revTPSS gives Sr<sub>2</sub>LuNbO<sub>6</sub> (C2/m) (remark: doubtful: it includes the strain energy of another functional's geometry) a formation energy from the elements of -3.09 eV per atom. r²SCAN gives Pb<sub>2</sub>Hg<sub>2</sub>ZnSe<sub>5</sub> (I-4m2) a density ρ of 6.659 g cm⁻³, an average distance from each atom to its closest neighbor of 2.684 Å, an a of 4.393 Å, a lattice parameter c of 32.98 Å and a mean Pb-site bond distance (CN = 4) of 2.946 Å. PBEsol+DMFT gives NbZr<sub>2</sub>Te<sub>3</sub>SSe<sub>2</sub> (Cm) a largest paramagnetic-state d-shell local moment at long times of 0.271 μB, an instantaneous d-shell moment (maximum over sites) of 1.730 μB and a mass enhancement factor of 1.113. GGA-PBEsol gives Au8Zn3 (C2/m) a DOS within ~0.4 eV of E<sub>F</sub> of 0.259 states/eV per atom. GGA-PBEsol predicts that Nb<sub>2</sub>MoO<sub>6</sub> (P-31m) (P-31m ordering, 33% unlike pairs) has a formation energy from the elements of -2.42 eV per atom. AM05 gives Fe<sub>5</sub>Ge (P-3m1) a net spin moment of 1.85 Bohr magnetons per atom. r²SCAN gives Ca2NbN3 (C2/c) (-3% biaxial strain in the (010) plane, other dimensions held) an electron effective mass of 0.90 m₀. GGA-PBEsol gives CrAg<sub>3</sub>Te<sub>4</sub> (Ima2) a net spin moment of 0.29 Bohr magnetons per atom. PET-OMat-S (machine-learned potential) predicts that ordered Hg<sub>0.5</sub>Zn<sub>0.5</sub>S<sub>0.5</sub>Se<sub>0.5</sub> (P3m1) has a formation energy from the elements of -0.42 eV per atom. HSE predicts that Y<sub>2</sub>GaAl<sub>4</sub>Si (Amm2) ((001) plane strained biaxially by +1.5%) has a DOS within ~0.2 eV of E<sub>F</sub> of 0.198 states/eV per atom and an average in-plane normal stress (+ tensile, − compressive) of 1.016 GPa. GGA-PBEsol gives V<sub>2</sub>NiRh (Cmcm) (+3% [100] uniaxial strain) a computed energy gap of 0.00 eV. M06-SX predicts that CsBe<sub>4</sub>Bi<sub>3</sub> (P4/mmm) (remark: doubtful: the gap is so narrow that the bands may be crossed or inverted) has a computed minimum direct energy gap of 0.341 eV.